First-principles data

At the DFT (PBE) level, a sheet of LaYGeI2 (+1.5% biaxial strain in its plane) (remark: doubtful) shows an electron affinity of 4.46 eV.
According to DFT (PBEsol), a free-standing 2D crystal of Sr3SO6 has an electron affinity of 1.58 eV.
At the r2SCAN meta-GGA level, a free-standing 2D crystal of ZrSSe (remark: doubtful) shows an electron affinity of 5.08 eV.
According to DFT (PBE), a free-standing 2D crystal of PbSnNF (+1.2% biaxial strain in its plane) has an electron affinity of 4.75 eV.
According to DFT (PBEsol), a free-standing 2D crystal of RuMnCl6 (remark: doubtful) has an electron affinity of 5.80 eV.
According to rSCAN, a free-standing 2D crystal of Ga3TeSeS has an electron affinity of 3.78 eV.
At the r2SCAN meta-GGA level, a sheet of As2Se3 (remark: doubtful: it relaxed to a cell whose proportions differ from the given one's by over 8%) shows an electron affinity of 3.60 eV.
At the PBE+D3(BJ) level, a free-standing 2D crystal of BiSbTe3 (-1.5% biaxial strain in its plane) shows an electron affinity of 4.05 eV.
According to DFT (PBEsol), a free-standing 2D crystal of CrGeTe3 (chromium germanium tritelluride) (+2.4% biaxial strain in its plane) has an electron affinity of 4.69 eV.
At the SCAN level, a free-standing 2D crystal of SnSSe (remark: doubtful) shows an electron affinity of 5.40 eV.
According to DFT (PBEsol), a sheet of GeS (+1.5% biaxial strain in its plane) has an electron affinity of 3.43 eV.
According to WC, a free-standing 2D crystal of SnPtS4 has an electron affinity of 4.89 eV.
At the DFT-LDA level, a free-standing 2D crystal of ZrSnS4 shows an electron affinity of 6.51 eV.
According to HSE06@PBE, a free-standing 2D crystal of Ge2S3Se (on the lattice of Sn2S3Se) (remark: doubtful) has an electron affinity of 5.99 eV.
According to DFT (PBEsol), a sheet of ZrPtSe4 has an electron affinity of 4.91 eV.
According to r2SCAN meta-GGA, a sheet of CoCl2 (+2% uniaxial strain along a shortest lattice vector) has an electron affinity of 5.43 eV.